First-principles data

With RPBE + Boltzmann transport with electron-phonon scattering, we obtain for L12 YPd3 (Pm-3m) (remark: the same calculation in r2SCAN missed its lab check on Hall coefficients for a constant mean free path) an ordinary low-field Hall coefficient RH at 295 K (negative for electrons) of 1.77 ×10⁻¹⁰ m³/C and a 295 K carrier Hall mobility (phonon scattering only) of 22 cm² V⁻¹ s⁻¹.
Calculations on tetragonal Pt2Si (r2SCAN structure) with LAK + Boltzmann transport with a constant relaxation time (remark: the same calculation in r2SCAN missed its lab check on Hall coefficients for a constant mean free path; the mean Hall coefficient's sign depends on the scattering that is assumed; so anisotropic that a polycrystal's value can lie far from the mean) yield a 295 K ordinary Hall coeff. (low field, B along a, − for electrons, + for holes) of -0.753 ×10⁻¹⁰ m³/C, an ordinary weak-field Hall coefficient at 295 K with the field along the c axis (negative for electron-like carriers) of 0.572 ×10⁻¹⁰ m³/C and a direction-averaged ordinary low-field Hall coefficient RH at 295 K (negative for electrons) of -0.311 ×10⁻¹⁰ m³/C.
Calculations on Mg4Rh7As6 (Im-3m) (r2SCAN structure) with PBEsol + Boltzmann transport with a constant mean free path (remark: the same calculation in r2SCAN missed its lab check) yield an ordinary low-field Hall coefficient RH at 295 K (negative for electrons) of -1.94 ×10⁻¹⁰ m³/C.
Calculations on C15 LaRh2 (r2SCAN structure) with r²SCAN + spin-orbit coupling + Boltzmann transport with a constant relaxation time (remark: the same calculation in r2SCAN missed its lab check on Hall coefficients for a constant mean free path) yield an ordinary low-field Hall coefficient RH at 295 K (negative for electrons) of 2.92 ×10⁻¹⁰ m³/C.
Calculations on W3NiB3 (Cmcm) (r2SCAN structure, axes a < b < c) with r²SCAN + spin-orbit coupling + Boltzmann transport with a constant mean free path (remark: the same calculation in r2SCAN missed its lab check) yield a 295 K ordinary Hall coeff. (low field, B along a, − for electrons, + for holes) of -3.98 ×10⁻¹⁰ m³/C, a weak-field ordinary Hall coefficient at 295 K with the magnetic field along the b axis of -0.216 ×10⁻¹⁰ m³/C, an ordinary weak-field Hall coefficient at 295 K with the field along the c axis (negative for electron-like carriers) of -3.43 ×10⁻¹⁰ m³/C and a direction-averaged ordinary low-field Hall coefficient RH at 295 K (negative for electrons) of -2.54 ×10⁻¹⁰ m³/C.
With HSE06 + Boltzmann transport with a constant mean free path, we obtain for CaAl2Si2 (P-3m1) (r2SCAN structure) (remark: the same calculation in r2SCAN missed its lab check; its Fermi surface is small, so slight doping could change this greatly; a component's sign depends on the scattering that is assumed; may not be converged; so anisotropic that a polycrystal's value can lie far from the mean) a 295 K ordinary Hall coeff. (low field, B along a, − for electrons, + for holes) of -52.3 ×10⁻¹⁰ m³/C, an ordinary weak-field Hall coefficient at 295 K with the field along the c axis (negative for electron-like carriers) of -71.7 ×10⁻¹⁰ m³/C and a direction-averaged ordinary low-field Hall coefficient RH at 295 K (negative for electrons) of -58.8 ×10⁻¹⁰ m³/C.
With r²SCAN + Boltzmann transport with a constant mean free path, we obtain for shandite Ni3Pb2S2 (r2SCAN structure) (remark: this method missed its lab check; the bands' parts of the mean Hall coefficient nearly cancel, so unequal scattering could change even its sign) a 295 K ordinary Hall coeff. (low field, B along a, − for electrons, + for holes) of -5.17 ×10⁻¹⁰ m³/C, an ordinary weak-field Hall coefficient at 295 K with the field along the c axis (negative for electron-like carriers) of -5.65 ×10⁻¹⁰ m³/C and a direction-averaged ordinary low-field Hall coefficient RH at 295 K (negative for electrons) of -5.33 ×10⁻¹⁰ m³/C.
With PBEsol + Boltzmann transport with a constant relaxation time, we obtain for HfNi3 (R-3m) (r2SCAN structure) (remark: the same calculation in r2SCAN missed its lab check on Hall coefficients for a constant mean free path; the mean Hall coefficient's sign depends on the scattering that is assumed; so anisotropic that a polycrystal's value can lie far from the mean) a 295 K ordinary Hall coeff. (low field, B along a, − for electrons, + for holes) of 6.46 ×10⁻¹⁰ m³/C, an ordinary weak-field Hall coefficient at 295 K with the field along the c axis (negative for electron-like carriers) of 34.7 ×10⁻¹⁰ m³/C and a direction-averaged ordinary low-field Hall coefficient RH at 295 K (negative for electrons) of 15.9 ×10⁻¹⁰ m³/C.
Calculations on HfNiP (Pnma) (r2SCAN structure, axes b < a < c) with PBEsol + Boltzmann transport with a constant mean free path (remark: the same calculation in r2SCAN missed its lab check; a component's sign depends on the scattering that is assumed) yield a 295 K ordinary Hall coeff. (low field, B along a, − for electrons, + for holes) of 1.61 ×10⁻¹⁰ m³/C, a weak-field ordinary Hall coefficient at 295 K with the magnetic field along the b axis of 0.040 ×10⁻¹⁰ m³/C, an ordinary weak-field Hall coefficient at 295 K with the field along the c axis (negative for electron-like carriers) of 2.03 ×10⁻¹⁰ m³/C and a direction-averaged ordinary low-field Hall coefficient RH at 295 K (negative for electrons) of 1.23 ×10⁻¹⁰ m³/C.
With PBEsol + Boltzmann transport with a constant mean free path, we obtain for La2Ni3 (Cmce) (r2SCAN structure, axes a < c < b) (remark: the same calculation in r2SCAN missed its lab check; the mean Hall coefficient's sign depends on the scattering that is assumed) a 295 K ordinary Hall coeff. (low field, B along a, − for electrons, + for holes) of -0.405 ×10⁻¹⁰ m³/C, a weak-field ordinary Hall coefficient at 295 K with the magnetic field along the b axis of 1.31 ×10⁻¹⁰ m³/C, an ordinary weak-field Hall coefficient at 295 K with the field along the c axis (negative for electron-like carriers) of -2.71 ×10⁻¹⁰ m³/C and a direction-averaged ordinary low-field Hall coefficient RH at 295 K (negative for electrons) of -0.599 ×10⁻¹⁰ m³/C.
With r²SCAN + Boltzmann transport with a constant relaxation time, we obtain for Nb4B3C2 (Cmcm) (r2SCAN structure, axes c < a < b) (remark: this method missed its lab check on Hall coefficients for a constant mean free path; so anisotropic that a polycrystal's value can lie far from the mean) a 295 K ordinary Hall coeff. (low field, B along a, − for electrons, + for holes) of -2.89 ×10⁻¹⁰ m³/C, a weak-field ordinary Hall coefficient at 295 K with the magnetic field along the b axis of -6.05 ×10⁻¹⁰ m³/C, an ordinary weak-field Hall coefficient at 295 K with the field along the c axis (negative for electron-like carriers) of -2.34 ×10⁻¹⁰ m³/C and a direction-averaged ordinary low-field Hall coefficient RH at 295 K (negative for electrons) of -3.76 ×10⁻¹⁰ m³/C.
With r²SCAN + Boltzmann transport with electron-phonon scattering, we obtain for CoTe2 (P-3m1) (remark: this method missed its lab check on Hall coefficients for a constant mean free path; without dispersion, so weakly bound layers or chains may lie too far apart; so anisotropic that a polycrystal's value can lie far from the mean) a 295 K ordinary Hall coeff. (low field, B along a, − for electrons, + for holes) of 1.61 ×10⁻¹⁰ m³/C, an ordinary weak-field Hall coefficient at 295 K with the field along the c axis (negative for electron-like carriers) of 0.984 ×10⁻¹⁰ m³/C, a direction-averaged ordinary low-field Hall coefficient RH at 295 K (negative for electrons) of 1.41 ×10⁻¹⁰ m³/C and a phonon-limited Hall mobility at 295 K from direction-averaged transport coefficients of 5.3 cm² V⁻¹ s⁻¹.
Calculations on CaNi2Zn3 (P6/mmm) (r2SCAN structure) with PBEsol + Boltzmann transport with a constant mean free path (remark: the same calculation in r2SCAN missed its lab check; may not be converged; so anisotropic that a polycrystal's value can lie far from the mean) yield a 295 K ordinary Hall coeff. (low field, B along a, − for electrons, + for holes) of 1.03 ×10⁻¹⁰ m³/C, an ordinary weak-field Hall coefficient at 295 K with the field along the c axis (negative for electron-like carriers) of 0.170 ×10⁻¹⁰ m³/C and a direction-averaged ordinary low-field Hall coefficient RH at 295 K (negative for electrons) of 0.741 ×10⁻¹⁰ m³/C.
With PBEsol + Boltzmann transport with a constant mean free path, we obtain for LiPtAl2 (Fm-3m) (r2SCAN structure) (remark: the same calculation in r2SCAN missed its lab check) an ordinary low-field Hall coefficient RH at 295 K (negative for electrons) of 2.27 ×10⁻¹⁰ m³/C.
Calculations on CaRh2P2 (I4/mmm) (r2SCAN structure) with r²SCAN + spin-orbit coupling + Boltzmann transport with a constant mean free path (remark: the same calculation in r2SCAN missed its lab check; so anisotropic that a polycrystal's value can lie far from the mean) yield a 295 K ordinary Hall coeff. (low field, B along a, − for electrons, + for holes) of 0.191 ×10⁻¹⁰ m³/C, an ordinary weak-field Hall coefficient at 295 K with the field along the c axis (negative for electron-like carriers) of 1.66 ×10⁻¹⁰ m³/C and a direction-averaged ordinary low-field Hall coefficient RH at 295 K (negative for electrons) of 0.680 ×10⁻¹⁰ m³/C.
Calculations on Y5Ge3C (P6_3/mcm) (r2SCAN structure) with PBEsol + Boltzmann transport with a constant relaxation time (remark: the same calculation in r2SCAN missed its lab check on Hall coefficients for a constant mean free path; so anisotropic that a polycrystal's value can lie far from the mean) yield a 295 K ordinary Hall coeff. (low field, B along a, − for electrons, + for holes) of 10.3 ×10⁻¹⁰ m³/C, an ordinary weak-field Hall coefficient at 295 K with the field along the c axis (negative for electron-like carriers) of -6.74 ×10⁻¹⁰ m³/C and a direction-averaged ordinary low-field Hall coefficient RH at 295 K (negative for electrons) of 4.60 ×10⁻¹⁰ m³/C.